DFT results

[r2SCAN+rVV10 with HSE06 band edges] NaI(110) on top of RuSb₂(110): valence band lineup (NaI measured from RuSb₂) = -1.47 eV, conduction band lineup (NaI measured from RuSb₂) = 2.48 eV
[r2SCAN+rVV10 with HSE06 band edges] NaF(100) on top of InGaN₂(010) [wurtzite (10-10)]: valence band lineup (NaF measured from InGaN₂) = -4.49 eV, conduction band lineup (NaF measured from InGaN₂) = 2.75 eV
[r2SCAN+rVV10 with HSE06 band edges] I41/a CaZnF4(001) on Fd-3m Si(110), fit 3: valence band lineup (CaZnF₄ measured from Si) = -4.63 eV, conduction band lineup (CaZnF₄ measured from Si) = 2.08 eV
[r2SCAN+rVV10 with HSE06 band edges] CuInSe₂(103) on top of Sr₃V₂O₈(011̄5): valence band lineup (CuInSe₂ measured from Sr₃V₂O₈) = 3.25 eV, conduction band lineup (CuInSe₂ measured from Sr₃V₂O₈) = -1.24 eV
[r2SCAN+rVV10 with HSE06 band edges] BeO(101̄0) on top of SiC(100) (F4̄3m), coincidence cell 2: valence band lineup (BeO measured from SiC) = -3.82 eV, conduction band lineup (BeO measured from SiC) = 3.55 eV
[r2SCAN+rVV10 with HSE06 band edges] Bi₂Te₃(0001) on top of Ag₄SiO₄(101): valence band lineup (Bi₂Te₃ measured from Ag₄SiO₄) = 0.197 eV, conduction band lineup (Bi₂Te₃ measured from Ag₄SiO₄) = -1.34 eV
[r2SCAN+rVV10 with HSE06 band edges] MgV₂O₆(101̄) on top of BaAl₂Te₄(100): valence band lineup (MgV₂O₆ measured from BaAl₂Te₄) = -3.50 eV, conduction band lineup (MgV₂O₆ measured from BaAl₂Te₄) = -1.53 eV
[r2SCAN+rVV10 with HSE06 band edges] F-43m ZnTe(110) on I-42d CuAlS2(110): valence band lineup (ZnTe measured from CuAlS₂) = 0.476 eV, conduction band lineup (ZnTe measured from CuAlS₂) = -0.625 eV
[r2SCAN+rVV10 with HSE06 band edges] Ba₂SnO₄(001) on top of BaSnO₃(100): valence band lineup (Ba₂SnO₄ measured from BaSnO₃) = 0.0979 eV, conduction band lineup (Ba₂SnO₄ measured from BaSnO₃) = 1.94 eV
[r2SCAN+rVV10 with HSE06 band edges] PbF₂(111) on top of cubic CdS(111)B, coincidence cell 3: valence band lineup (PbF₂ measured from CdS) = -1.48 eV, conduction band lineup (PbF₂ measured from CdS) = 1.83 eV
[r2SCAN+rVV10 with HSE06 band edges] YN(100) on top of SnO(001): valence band lineup (YN measured from SnO) = 0.108 eV, conduction band lineup (YN measured from SnO) = 0.931 eV
[r2SCAN+rVV10 with HSE06 band edges] NaF(100) on top of PtS(101): valence band lineup (NaF measured from PtS) = -4.52 eV, conduction band lineup (NaF measured from PtS) = 2.75 eV